r²SCAN+U+rVV10 gives Fr3Fe2Cl8 (space group #12) a calculated band gap with SOC of 0.00 eV.
r2SCAN gives Hf3Ni2RhAl3 (space group #189) a calculated band gap with SOC of 0.00 eV.
r²SCAN+rVV10 gives BaLa3Te4 (space group #65) a calculated band gap with SOC of 0.00 eV.
r2SCAN gives NbW3Mo4 (space group #47) a calculated band gap with SOC of 0.00 eV.
HSE06 predicts that PdIn6Bi2 (space group #189) has a calculated band gap with SOC of 0.00 eV.
r2SCAN gives Ti2NbIr (space group Ama2) a calculated band gap with SOC of 0.00 eV.
r2SCAN gives Mg6Bi2N (space group Fm-3m) a calculated band gap with SOC of 0.00 eV.
r2SCAN gives MnIr5Zn2B2 (space group #127) a calculated band gap with SOC of 0.00 eV.